Si dangling bond with back-bonds to two Si and one Ge near the interface between SiO2 and Si0.5Ge0.5(001) pseudomorphic to Si, 0.8 Å into the Si0.5Ge0.5 from interface 2, total charge 0, reaction: Si• + H2O → Si-OH + H by HISS (remark: one path at one site in one model; the bonds that change differ from those named; the released atom ends up bonded, not free; an end point may not be fully relaxed; not checked against measurements) → energy of the initial state relative to the neutral dangling bond alone and H2O in the gas 0.28 eV, energy of the transition state relative to the neutral dangling bond alone and H2O in the gas 1.50 eV, energy of the final state relative to the neutral dangling bond alone and H2O in the gas -0.18 eV
a Ga dangling bond (backed by three N) near the interface of SiO2 on the polar faces of GaN, 0.7 Å into the GaN from interface 1, the Ga face, (0001), of GaN against SiO2, total charge 0, reaction: Ga• + H2O → Ga-OH + H by DFT-HSE06 (remark: one path at one site in one model; the released atom ends up bonded, not free; an end point may not be fully relaxed; may include a change elsewhere in the stack; not checked against measurements) → energy of the initial state relative to the neutral dangling bond alone and H2O in the gas -1.21 eV, energy of the transition state relative to the neutral dangling bond alone and H2O in the gas 0.57 eV
threefold-coordinated Si atom (O_3≡Si•) near the interface of SiO2 on Si(001) (model 3), 3.6 Å into the amorphous SiO2 from interface 2, total charge 0, reaction: Si• + H2O → Si-OH + H by DFT-r2SCAN (remark: one path at one site in one model; the released atom ends up bonded, not free; not checked against measurements) → energy of the initial state relative to the neutral dangling bond alone and H2O in the gas -0.36 eV, energy of the transition state relative to the neutral dangling bond alone and H2O in the gas 0.57 eV
Ge dangling bond with three Ge back-bonds in the near-interface region of Ge(001) covered by GeO2, 1.5 Å into the Ge from interface 2, total charge 0, reaction: Ge• + H2O → Ge-OH + H by DFT-r2SCAN (remark: one path at one site in one model; the released atom ends up bonded, not free; an end point may not be fully relaxed; not checked against measurements) → energy of the initial state relative to the neutral dangling bond alone and H2O in the gas -0.07 eV
a Si dangling bond (backed by three N) near the interface of Si3N4 on the polar faces of Al0.25Ga0.75N, 1.0 Å into the amorphous Si3N4 from interface 2, the N face, (000-1), of Al0.25Ga0.75N against Si3N4, total charge 0, reaction: Si• + H2O → Si-OH + H by r2SCAN+rVV10 (remark: one path at one site in one model; the released atom ends up bonded, not free; not checked against measurements) → energy of the initial state relative to the neutral dangling bond alone and H2O in the gas -0.49 eV, energy of the transition state relative to the neutral dangling bond alone and H2O in the gas 0.62 eV, energy of the final state relative to the neutral dangling bond alone and H2O in the gas -0.17 eV
Si dangling bond with two Si and one O back bonds near the Si(001)/HfO2 interface, 0.4 Å into the Si from interface 1, the upper (001) face of Si against HfO2, total charge 0, reaction: Si• + H2O → Si-OH + H by LC-ωPBE (remark: one path at one site in one model; the released atom ends up bonded, not free; an end point may not be fully relaxed; the path dips below its start; not checked against measurements) → energy of the initial state relative to the neutral dangling bond alone and H2O in the gas -0.21 eV
a Si dangling bond (backed by two O and one Si) near the interface of SiO2 on Si0.75Ge0.25(110) strained to Si, 1.4 Å into the amorphous SiO2 from interface 1, total charge 0, reaction: Si• + H2O → Si-OH + H by r2SCAN+rVV10 (remark: one path at one site in one model; the released atom ends up bonded, not free; an end point may not be fully relaxed; the path dips below its start; not checked against measurements) → energy of the initial state relative to the neutral dangling bond alone and H2O in the gas -0.50 eV
a Si dangling bond (backed by two C and one N) near the interface of nitrided SiO2 on 4H-SiC(11-20), 0.6 Å into the 4H-SiC from interface 2, total charge 0, reaction: Si• + H2O → Si-OH + H by RPBE (remark: one path at one site in one model; the bonds that change differ from those named; an end point may not be fully relaxed; the reactants have a lower arrangement; not checked against measurements) → energy of the initial state relative to the neutral dangling bond alone and H2O in the gas 0.46 eV
a Si dangling bond (backed by three Si) near the interface of Al2O3 on Si(001), 0.5 Å into the Si from interface 2, the lower (001) face of Si against Al2O3, total charge 0, reaction: Si• + H2O → Si-OH + H by RPBE (remark: one path at one site in one model; the released atom ends up bonded, not free; the start was held apart, and is no minimum; the path dips below its start; not checked against measurements) → energy of the initial state relative to the neutral dangling bond alone and H2O in the gas 0.33 eV
near-interface As dangling bond back-bonded to one Al, one Ga and one In in Al2O3/As-terminated In0.5Ga0.5As(001), 1.1 Å into the In0.5Ga0.5As from interface 1, the upper As-terminated (001) face of In0.5Ga0.5As against Al2O3, total charge 0, reaction: among the atoms of As• + H2O, a step that breaks O-H and forms As-H by HISS (remark: one path at one site in one model; may include a change elsewhere in the stack; not checked against measurements) → energy of the initial state relative to the neutral dangling bond alone and H2O in the gas -0.43 eV
a Si dangling bond (backed by two Si and one Ge) near the interface of HfO2/SiO2 on Si0.75Ge0.25(001) strained to Si, 0.4 Å into the Si0.75Ge0.25 from interface 1, the upper (001) face of Si0.75Ge0.25 against SiO2, total charge 0, reaction: Si• + H2O → Si-OH + H by LC-ωPBE (remark: one path at one site in one model; the released atom ends up bonded, not free; the start differs between HSE06 and r2SCAN; not checked against measurements) → energy of the initial state relative to the neutral dangling bond alone and H2O in the gas -0.02 eV
silicon dangling bond with two N neighbors and one O neighbor, near the interface between Si(001) and Si4O5N2, 1.9 Å into the amorphous Si4O5N2 from interface 1, total charge 0, reaction: Si• + H2O → Si-OH + H by LC-ωPBE (remark: one path at one site in one model; an end point may not be fully relaxed; the path dips below its start; not checked against measurements) → energy of the initial state relative to the neutral dangling bond alone and H2O in the gas -0.24 eV
a Si dangling bond (backed by two N and one O) near the interface of Si2N2O on Si(001), 3.5 Å into the amorphous Si2N2O from interface 1, total charge 0, reaction: Si• + H2O → Si-OH + H by DFT-r2SCAN (remark: one path at one site in one model; the released atom ends up bonded, not free; not checked against measurements) → energy of the initial state relative to the neutral dangling bond alone and H2O in the gas -0.19 eV, energy of the transition state relative to the neutral dangling bond alone and H2O in the gas 0.93 eV, energy of the final state relative to the neutral dangling bond alone and H2O in the gas -0.33 eV
gallium dangling bond back-bonded to three nitrogen atoms near the interface of SiO2 on polar Al0.25Ga0.75N faces, 0.6 Å into the Al0.25Ga0.75N from interface 1, the metal face, (0001), of Al0.25Ga0.75N against SiO2, total charge 0, reaction: Ga• + H2O → Ga-OH + H by LC-ωPBE (remark: one path at one site in one model; the released atom ends up bonded, not free; an end point may not be fully relaxed; may include a change elsewhere in the stack; the reactants have a lower arrangement; not checked against measurements) → energy of the initial state relative to the neutral dangling bond alone and H2O in the gas -1.48 eV
a Si dangling bond (backed by three Si) near the interface of HfO2/SiO2 on Si(001), 0.6 Å into the Si from interface 4, the lower (001) face of Si against SiO2, total charge 0, reaction: Si• + H2O → Si-OH + H by RPBE (remark: one path at one site in one model; the released atom ends up bonded, not free; not checked against measurements) → energy of the initial state relative to the neutral dangling bond alone and H2O in the gas 0.56 eV, energy of the transition state relative to the neutral dangling bond alone and H2O in the gas 1.64 eV, energy of the final state relative to the neutral dangling bond alone and H2O in the gas 0.93 eV
near-interface Si dangling bond with three C back-bonds at Al2O3/4H-SiC(0001), 0.8 Å into the 4H-SiC from interface 1, the Si face, (0001), of 4H-SiC against Al2O3, total charge 0, reaction: Si• + H2O → Si-OH + H by LC-ωPBE (remark: one path at one site in one model; an end point may not be fully relaxed; not checked against measurements) → energy of the initial state relative to the neutral dangling bond alone and H2O in the gas 0.05 eV